When BeSbF5 (space group P1) is calculated with r2SCAN+rVV10, the mean atomic volume is 13.6 Å³ per atom. We ran DFT-r2SCAN on TlBa2Ca2Cu3O9 (space group P4/mmm) and found that its D_calc is 6.45 g/cm^3, its decomposition energy (negative if stable) is 23 meV atom⁻¹, its atomisation energy per atom is 4.67 eV atom⁻¹ and its total density of states (TDOS) at E_F is 0.20 per eV per atom. When SrCu3 (space group P-62m) is calculated with DFT-r2SCAN, the D_calc is 5.54 g/cm^3, the decomposition energy (negative if stable) is 88 meV atom⁻¹, the atomisation energy per atom is 3.34 eV atom⁻¹ and the total density of states (TDOS) at E_F is 0.50 per eV per atom. We ran DFT-r2SCAN on Li5TiP3 (space group Imm2) and found that its electronic dielectric permittivity ε_el (r2SCAN meta-GGA) is 7.35.